First-principles data

When H-covered fluorite NiSi2(111) (Si-terminated substrate, 8.0 adatoms per nm², randomly placed and annealed) (mean over 2 realizations, cleaved with the outermost layer 0.78 Å above the underlying (Ni) layer, in-plane cell area 151 Å²) is calculated with r2SCAN meta-GGA (remark: not checked against measurements), the k∥-conserving fraction of electron reflection is 0.76 and the probability of electron reflection into another band is 0.33. We ran r2SCAN meta-GGA on the (110) facet of body-centred cubic W with 15.8 O atoms per 100 Å² placed on it at random and then annealed (configurational average (2 samples), supercell area A = 114 Å²) (remark: not checked against measurements) and found that its k∥-conserving fraction of electron reflection is 0.49 and its probability of electron reflection into another band is 0.31. When a (010)-oriented MnP-type PdSi surface with extra PdSi lattice sites filled at random to a coverage of 0.5 monolayer (configurational average (2 samples), supercell area A = 137 Å²) is calculated with r2SCAN meta-GGA (remark: not checked against measurements), the k∥-conserving fraction of electron reflection is 0.39 and the probability of electron reflection into another band is 0.61. When fcc copper (111) substrate with a thin melt-quenched titanium overlayer (layer areal density 26 atoms/nm², average of 2 samples, 89 Å² in-plane cell) is calculated with r2SCAN meta-GGA (remark: not checked against measurements; a learned potential made the layer; so thin a layer can crystallize, which makes the result depend on the cell; a lower electronic state was found but not used), the k∥-conserving fraction of electron reflection is 0.50 and the probability of electron reflection into another band is 0.00. When hcp Ru(0001) roughened by a two-layer-high mound of about one monolayer of its own atoms (periodic surface cell of 101 Å²) is calculated with r2SCAN meta-GGA (remark: not checked against measurements), the k∥-conserving fraction of electron reflection is 0.16 and the probability of electron reflection into another band is 0.65. When C54 TiSi2(001) with one adsorbed S atom per cell (157 Å² surface cell, with a the shortest axis and c the longest) is calculated with r2SCAN meta-GGA (remark: not checked against measurements; the bare face reconstructs in this cell), the k∥-conserving fraction of electron reflection is 0.58 and the probability of electron reflection into another band is 0.34. We ran r2SCAN meta-GGA on I4/mmm Pt2Si(112) with one adsorbed N atom per cell (periodic surface cell of 137 Å²) (remark: not checked against measurements) and found that its k∥-conserving fraction of electron reflection is 0.58 and its probability of electron reflection into another band is 0.38. We ran r2SCAN meta-GGA on clean ScAl(110) surface (CsCl-type structure) (periodic surface cell of 128 Å²) (remark: not checked against measurements; the bare face reconstructs in this cell) and found that its k∥-conserving fraction of electron reflection is 0.94 and its probability of electron reflection into another band is 0.00. When annealed O adlayer on CsCl-type RhAl(110), randomly deposited, areal density 4.0 atoms/nm² (configurational average (2 samples), supercell area A = 100 Å²) is calculated with r2SCAN meta-GGA (remark: not checked against measurements; a wider cell would probably scatter more), the k∥-conserving fraction of electron reflection is 0.56 and the probability of electron reflection into another band is 0.30. When clean RuAl(110) surface (CsCl-type structure) (periodic surface cell of 101 Å²) is calculated with r2SCAN meta-GGA (remark: not checked against measurements), the k∥-conserving fraction of electron reflection is 1 and the probability of electron reflection into another band is 0.28. We ran r2SCAN meta-GGA on face-centred cubic iridium (111) with 3.9 × 10¹⁸ chlorine atoms per m², deposited randomly and annealed (configurational average (2 samples), supercell area A = 102 Å²) (remark: not checked against measurements) and found that its k∥-conserving fraction of electron reflection is 0.44 and its probability of electron reflection into another band is 0.49. We ran r2SCAN meta-GGA on fcc copper (100) substrate with a thin melt-quenched tantalum overlayer (layer areal density 26 atoms/nm², average of 2 samples, 102 Å² in-plane cell) (remark: not checked against measurements; a learned potential made the layer; so thin a layer can crystallize, which makes the result depend on the cell) and found that its k∥-conserving fraction of electron reflection is 0.22 and its probability of electron reflection into another band is 0.00. When L12 Al3Li(111) with 8.1 O atoms per nm², deposited at random and annealed (configurational average (2 samples), supercell area A = 111 Å²) is calculated with r2SCAN meta-GGA (remark: not checked against measurements), the k∥-conserving fraction of electron reflection is 0.43 and the probability of electron reflection into another band is 0.48. When annealed Cl adlayer on MnP-type NiSi(010), randomly deposited, areal density 4.4 atoms/nm² (configurational average (2 samples), supercell area A = 114 Å²) is calculated with r2SCAN meta-GGA (remark: not checked against measurements), the k∥-conserving fraction of electron reflection is 0.53 and the probability of electron reflection into another band is 0.47. When Si-terminated C54 TiSi2(010) under a thin melt-quenched Al2O3 layer (layer of 49 atoms per nm², mean of 2 samples, cut with its top layer 0.72 Å above the next (Ti) layer, 163 Å² surface cell, with a the shortest axis and c the longest) is calculated with r2SCAN meta-GGA (remark: not checked against measurements; a learned potential made the layer; the bare face reconstructs in this cell), the k∥-conserving fraction of electron reflection is 0.32 and the probability of electron reflection into another band is 0.52. We ran r2SCAN meta-GGA on P21/m AuAl(010) with one adsorbed C atom per cell (160 Å² surface cell, cell with β = 92°) (remark: not checked against measurements; includes a change of the whole surface's reconstruction; a wider cell would probably scatter more) and found that its k∥-conserving fraction of electron reflection is 0.64 and its probability of electron reflection into another band is 0.35.